Compound	Symmetry	Case	Functional	Remark	Em(V_Ag) along the lowest-barrier path (HSE06) [eV]
silver aluminium oxide	P31m	ion: Ag, by: vacancy, directions: 1	a search for hops corrected in HSE06 (with a learned potential, which alone relaxed some or all structures)	here with no correction for the supercell's size	1.03